First-principles data

According to scalar-relativistic MP2, a two-atom system of uncharged Zr and Os in free space (lowest electronic state found, classical scattering, repulsive part of the potential, vs. center-of-mass energy) (remark: not checked against measurements; less sure, as one determinant describes the pair poorly; far from CCSD(T), as second order isn't enough) has a momentum transfer cross-section σmt at a collision energy of 100 eV of 4.69 Å², a momentum transfer cross-section σmt at a collision energy of 300 eV of 3.23 Å² and a momentum transfer cross-section σmt at a collision energy of 1000 eV of 1.92 Å².
According to scalar-relativistic ωB97M-V, a two-atom system of uncharged Pd and Xe in free space (lowest electronic state found, classical scattering, repulsive part of the potential, vs. center-of-mass energy) (remark: not checked against measurements) has a momentum transfer cross-section σmt at a collision energy of 100 eV of 5.39 Å², a momentum transfer cross-section σmt at a collision energy of 300 eV of 3.56 Å², a momentum transfer cross-section σmt at a collision energy of 1000 eV of 2.03 Å² and a momentum transfer cross-section σmt at a collision energy of 3000 eV of 1.10 Å².
At the scalar-relativistic CCSD(T) level, a two-atom system of uncharged Ar and Cu in free space (lowest electronic state found, classical scattering, repulsive part of the potential, vs. center-of-mass energy) (remark: not checked against measurements) shows a momentum transfer cross-section σmt at a collision energy of 100 eV of 3.15 Å², a momentum transfer cross-section σmt at a collision energy of 300 eV of 1.85 Å², a momentum transfer cross-section σmt at a collision energy of 1000 eV of 0.988 Å² and a momentum transfer cross-section σmt at a collision energy of 3000 eV of 0.476 Å².
According to scalar-relativistic r2SCAN, a two-atom system of uncharged Sb and Ir in free space (lowest electronic state found, classical scattering, repulsive part of the potential, vs. center-of-mass energy) (remark: not checked against measurements) has a momentum transfer cross-section σmt at a collision energy of 100 eV of 5.65 Å², a momentum transfer cross-section σmt at a collision energy of 300 eV of 3.75 Å², a momentum transfer cross-section σmt at a collision energy of 1000 eV of 2.16 Å² and a momentum transfer cross-section σmt at a collision energy of 3000 eV of 1.22 Å².
According to scalar-relativistic CCSD(T), an isolated pair of neutral Ne and Si atoms (lowest electronic state found, classical scattering by the repulsive part of the potential, by centre-of-mass energy) (remark: not checked against measurements) has a momentum transfer cross-section σmt at a collision energy of 100 eV of 2.20 Å², a momentum transfer cross-section σmt at a collision energy of 300 eV of 1.27 Å², a momentum transfer cross-section σmt at a collision energy of 1000 eV of 0.519 Å² and a momentum transfer cross-section σmt at a collision energy of 3000 eV of 0.207 Å².
According to scalar-relativistic CCSD(T), a two-atom system of uncharged Kr and Tc in free space (lowest electronic state found, classical scattering, repulsive part of the potential, vs. center-of-mass energy) (remark: not checked against measurements; less sure, as one determinant describes the pair poorly) has a momentum transfer cross-section σmt at a collision energy of 100 eV of 4.80 Å², a momentum transfer cross-section σmt at a collision energy of 300 eV of 3.03 Å², a momentum transfer cross-section σmt at a collision energy of 1000 eV of 1.63 Å² and a momentum transfer cross-section σmt at a collision energy of 3000 eV of 0.850 Å².
According to scalar-relativistic MP2, a two-atom system of uncharged S and Co in free space (lowest electronic state found, classical scattering, repulsive part of the potential, vs. center-of-mass energy) (remark: not checked against measurements; less sure, as one determinant describes the pair poorly; far from CCSD(T), as second order isn't enough) has a momentum transfer cross-section σmt at a collision energy of 3000 eV of 0.427 Å².
At the scalar-relativistic PBE0 level, an isolated pair of neutral He and Bi atoms (lowest electronic state found, classical scattering by the repulsive part of the potential, by centre-of-mass energy) (remark: not checked against measurements) shows a momentum transfer cross-section σmt at a collision energy of 100 eV of 2.02 Å², a momentum transfer cross-section σmt at a collision energy of 300 eV of 1.03 Å², a momentum transfer cross-section σmt at a collision energy of 1000 eV of 0.436 Å² and a momentum transfer cross-section σmt at a collision energy of 3000 eV of 0.172 Å².
At the scalar-relativistic CCSD(T) level, a two-atom system of uncharged Sc and Ta in free space (lowest electronic state found, classical scattering, repulsive part of the potential, vs. center-of-mass energy) (remark: not checked against measurements; less sure, as one determinant describes the pair poorly) shows a momentum transfer cross-section σmt at a collision energy of 100 eV of 4.12 Å², a momentum transfer cross-section σmt at a collision energy of 300 eV of 2.61 Å², a momentum transfer cross-section σmt at a collision energy of 1000 eV of 1.45 Å² and a momentum transfer cross-section σmt at a collision energy of 3000 eV of 0.770 Å².
According to scalar-relativistic ωB97M-V, an isolated pair of neutral Sb and Re atoms (lowest electronic state found, classical scattering by the repulsive part of the potential, by centre-of-mass energy) (remark: not checked against measurements) has a momentum transfer cross-section σmt at a collision energy of 100 eV of 5.71 Å², a momentum transfer cross-section σmt at a collision energy of 300 eV of 3.68 Å², a momentum transfer cross-section σmt at a collision energy of 1000 eV of 2.11 Å² and a momentum transfer cross-section σmt at a collision energy of 3000 eV of 1.19 Å².
At the scalar-relativistic MP2 level, an isolated pair of neutral Be and Hg atoms (lowest electronic state found, classical scattering by the repulsive part of the potential, by centre-of-mass energy) (remark: not checked against measurements) shows a momentum transfer cross-section σmt at a collision energy of 100 eV of 2.64 Å², a momentum transfer cross-section σmt at a collision energy of 300 eV of 1.48 Å², a momentum transfer cross-section σmt at a collision energy of 1000 eV of 0.673 Å² and a momentum transfer cross-section σmt at a collision energy of 3000 eV of 0.295 Å².
At the scalar-relativistic LDA level, a two-atom system of uncharged Ga and Au in free space (lowest electronic state found, classical scattering, repulsive part of the potential, vs. center-of-mass energy) (remark: not checked against measurements) shows a momentum transfer cross-section σmt at a collision energy of 100 eV of 4.66 Å², a momentum transfer cross-section σmt at a collision energy of 300 eV of 3.05 Å², a momentum transfer cross-section σmt at a collision energy of 1000 eV of 1.72 Å² and a momentum transfer cross-section σmt at a collision energy of 3000 eV of 0.961 Å².
At the scalar-relativistic r2SCAN level, a two-atom system of uncharged V and Hg in free space (lowest electronic state found, classical scattering, repulsive part of the potential, vs. center-of-mass energy) (remark: not checked against measurements) shows a momentum transfer cross-section σmt at a collision energy of 100 eV of 4.61 Å², a momentum transfer cross-section σmt at a collision energy of 300 eV of 2.87 Å², a momentum transfer cross-section σmt at a collision energy of 1000 eV of 1.60 Å² and a momentum transfer cross-section σmt at a collision energy of 3000 eV of 0.866 Å².
At the scalar-relativistic r2SCAN level, an isolated pair of neutral Ti and Re atoms (lowest electronic state found, classical scattering by the repulsive part of the potential, by centre-of-mass energy) (remark: not checked against measurements) shows a momentum transfer cross-section σmt at a collision energy of 100 eV of 3.88 Å², a momentum transfer cross-section σmt at a collision energy of 300 eV of 2.58 Å², a momentum transfer cross-section σmt at a collision energy of 1000 eV of 1.50 Å² and a momentum transfer cross-section σmt at a collision energy of 3000 eV of 0.805 Å².
At the scalar-relativistic Hartree-Fock level, a two-atom system of uncharged Cl and Tl in free space (lowest electronic state found, classical scattering, repulsive part of the potential, vs. center-of-mass energy) (remark: not checked against measurements) shows a momentum transfer cross-section σmt at a collision energy of 100 eV of 4.59 Å², a momentum transfer cross-section σmt at a collision energy of 300 eV of 2.79 Å², a momentum transfer cross-section σmt at a collision energy of 1000 eV of 1.51 Å² and a momentum transfer cross-section σmt at a collision energy of 3000 eV of 0.770 Å².
According to scalar-relativistic CCSD(T), an isolated pair of neutral N and Tc atoms (lowest electronic state found, classical scattering by the repulsive part of the potential, by centre-of-mass energy) (remark: not checked against measurements) has a momentum transfer cross-section σmt at a collision energy of 100 eV of 2.39 Å², a momentum transfer cross-section σmt at a collision energy of 300 eV of 1.50 Å² and a momentum transfer cross-section σmt at a collision energy of 1000 eV of 0.746 Å².
At the scalar-relativistic LDA level, a two-atom system of uncharged C and Sr in free space (lowest electronic state found, classical scattering, repulsive part of the potential, vs. center-of-mass energy) (remark: not checked against measurements) shows a momentum transfer cross-section σmt at a collision energy of 100 eV of 2.49 Å², a momentum transfer cross-section σmt at a collision energy of 300 eV of 1.44 Å², a momentum transfer cross-section σmt at a collision energy of 1000 eV of 0.652 Å² and a momentum transfer cross-section σmt at a collision energy of 3000 eV of 0.279 Å².
At the scalar-relativistic r2SCAN level, a two-atom system of uncharged Si and Ta in free space (lowest electronic state found, classical scattering, repulsive part of the potential, vs. center-of-mass energy) (remark: not checked against measurements) shows a momentum transfer cross-section σmt at a collision energy of 100 eV of 3.91 Å², a momentum transfer cross-section σmt at a collision energy of 300 eV of 2.41 Å², a momentum transfer cross-section σmt at a collision energy of 1000 eV of 1.24 Å² and a momentum transfer cross-section σmt at a collision energy of 3000 eV of 0.631 Å².
According to scalar-relativistic LDA, an isolated pair of neutral Co and Zn atoms (lowest electronic state found, classical scattering by the repulsive part of the potential, by centre-of-mass energy) (remark: not checked against measurements) has a momentum transfer cross-section σmt at a collision energy of 100 eV of 3.40 Å², a momentum transfer cross-section σmt at a collision energy of 300 eV of 2.13 Å², a momentum transfer cross-section σmt at a collision energy of 1000 eV of 1.12 Å² and a momentum transfer cross-section σmt at a collision energy of 3000 eV of 0.580 Å².
At the scalar-relativistic Hartree-Fock level, a two-atom system of uncharged O and Lu in free space (lowest electronic state found, classical scattering, repulsive part of the potential, vs. center-of-mass energy) (remark: not checked against measurements) shows a momentum transfer cross-section σmt at a collision energy of 100 eV of 2.72 Å², a momentum transfer cross-section σmt at a collision energy of 300 eV of 1.70 Å², a momentum transfer cross-section σmt at a collision energy of 1000 eV of 0.893 Å² and a momentum transfer cross-section σmt at a collision energy of 3000 eV of 0.434 Å².
At the scalar-relativistic r2SCAN level, an isolated pair of neutral Na and As atoms (lowest electronic state found, classical scattering by the repulsive part of the potential, by centre-of-mass energy) (remark: not checked against measurements) shows a momentum transfer cross-section σmt at a collision energy of 100 eV of 2.90 Å², a momentum transfer cross-section σmt at a collision energy of 300 eV of 1.72 Å², a momentum transfer cross-section σmt at a collision energy of 1000 eV of 0.837 Å² and a momentum transfer cross-section σmt at a collision energy of 3000 eV of 0.381 Å².
According to scalar-relativistic r2SCAN, a two-atom system of uncharged La and Au in free space (lowest electronic state found, classical scattering, repulsive part of the potential, vs. center-of-mass energy) (remark: not checked against measurements) has a momentum transfer cross-section σmt at a collision energy of 100 eV of 5.66 Å², a momentum transfer cross-section σmt at a collision energy of 300 eV of 3.82 Å², a momentum transfer cross-section σmt at a collision energy of 1000 eV of 2.28 Å² and a momentum transfer cross-section σmt at a collision energy of 3000 eV of 1.29 Å².
At the scalar-relativistic CCSD(T) level, a two-atom system of uncharged Li and Pt in free space (lowest electronic state found, classical scattering, repulsive part of the potential, vs. center-of-mass energy) (remark: not checked against measurements) shows a momentum transfer cross-section σmt at a collision energy of 100 eV of 2.08 Å², a momentum transfer cross-section σmt at a collision energy of 300 eV of 1.15 Å², a momentum transfer cross-section σmt at a collision energy of 1000 eV of 0.532 Å² and a momentum transfer cross-section σmt at a collision energy of 3000 eV of 0.227 Å².
At the scalar-relativistic CCSD(T) level, an isolated pair of neutral Be and Hf atoms (lowest electronic state found, classical scattering by the repulsive part of the potential, by centre-of-mass energy) (remark: not checked against measurements) shows a momentum transfer cross-section σmt at a collision energy of 100 eV of 2.36 Å², a momentum transfer cross-section σmt at a collision energy of 300 eV of 1.31 Å², a momentum transfer cross-section σmt at a collision energy of 1000 eV of 0.609 Å² and a momentum transfer cross-section σmt at a collision energy of 3000 eV of 0.269 Å².
According to scalar-relativistic LDA, the isolated neutral Ir–Ir diatomic system (lowest electronic state found, classical scattering, repulsive part of the potential, vs. center-of-mass energy) (remark: not checked against measurements) has a momentum transfer cross-section σmt at a collision energy of 100 eV of 5.17 Å², a momentum transfer cross-section σmt at a collision energy of 300 eV of 3.62 Å², a momentum transfer cross-section σmt at a collision energy of 1000 eV of 2.22 Å² and a momentum transfer cross-section σmt at a collision energy of 3000 eV of 1.31 Å².
At the scalar-relativistic MP2 level, a two-atom system of uncharged Al and Cs in free space (lowest electronic state found, classical scattering, repulsive part of the potential, vs. center-of-mass energy) (remark: not checked against measurements) shows a momentum transfer cross-section σmt at a collision energy of 100 eV of 4.60 Å² and a momentum transfer cross-section σmt at a collision energy of 300 eV of 2.54 Å².
According to scalar-relativistic Hartree-Fock, an isolated pair of neutral H and Rh atoms (lowest electronic state found, classical scattering by the repulsive part of the potential, by centre-of-mass energy) (remark: not checked against measurements) has a momentum transfer cross-section σmt at a collision energy of 100 eV of 1.04 Å², a momentum transfer cross-section σmt at a collision energy of 300 eV of 0.513 Å², a momentum transfer cross-section σmt at a collision energy of 1000 eV of 0.182 Å² and a momentum transfer cross-section σmt at a collision energy of 3000 eV of 0.0578 Å².
At the scalar-relativistic ωB97M-V level, an isolated pair of neutral Os and Bi atoms (lowest electronic state found, classical scattering by the repulsive part of the potential, by centre-of-mass energy) (remark: not checked against measurements) shows a momentum transfer cross-section σmt at a collision energy of 100 eV of 6.12 Å², a momentum transfer cross-section σmt at a collision energy of 300 eV of 4.05 Å², a momentum transfer cross-section σmt at a collision energy of 1000 eV of 2.38 Å² and a momentum transfer cross-section σmt at a collision energy of 3000 eV of 1.38 Å².
According to scalar-relativistic ωB97M-V, a two-atom system of uncharged N and Sr in free space (lowest electronic state found, classical scattering, repulsive part of the potential, vs. center-of-mass energy) (remark: not checked against measurements) has a momentum transfer cross-section σmt at a collision energy of 100 eV of 2.58 Å², a momentum transfer cross-section σmt at a collision energy of 300 eV of 1.53 Å², a momentum transfer cross-section σmt at a collision energy of 1000 eV of 0.715 Å² and a momentum transfer cross-section σmt at a collision energy of 3000 eV of 0.313 Å².
According to scalar-relativistic MP2, an isolated pair of neutral Ge and Tc atoms (lowest electronic state found, classical scattering by the repulsive part of the potential, by centre-of-mass energy) (remark: not checked against measurements; less sure, as one determinant describes the pair poorly) has a momentum transfer cross-section σmt at a collision energy of 100 eV of 4.32 Å², a momentum transfer cross-section σmt at a collision energy of 300 eV of 2.71 Å² and a momentum transfer cross-section σmt at a collision energy of 1000 eV of 1.47 Å².
At the scalar-relativistic CCSD(T) level, a two-atom system of uncharged Ca and Os in free space (lowest electronic state found, classical scattering, repulsive part of the potential, vs. center-of-mass energy) (remark: not checked against measurements; less sure, as one determinant describes the pair poorly) shows a momentum transfer cross-section σmt at a collision energy of 100 eV of 4.11 Å² and a momentum transfer cross-section σmt at a collision energy of 300 eV of 2.64 Å².
According to scalar-relativistic LDA, a two-atom system of uncharged N and Ar in free space (lowest electronic state found, classical scattering, repulsive part of the potential, vs. center-of-mass energy) (remark: not checked against measurements) has a momentum transfer cross-section σmt at a collision energy of 100 eV of 2.03 Å², a momentum transfer cross-section σmt at a collision energy of 300 eV of 1.16 Å², a momentum transfer cross-section σmt at a collision energy of 1000 eV of 0.480 Å² and a momentum transfer cross-section σmt at a collision energy of 3000 eV of 0.188 Å².